Calculated properties

monoclinic ScBi₂SbS₃Te₃ [Cm]; LDA (VWN) (remark: doubtful: it includes the strain energy of another functional's geometry); Bi₂Sb₂S₃Te₃–Bi₂Sc₂S₃Te₃ mixing energy (Cm endmembers as reference) -13.67 meV atom⁻¹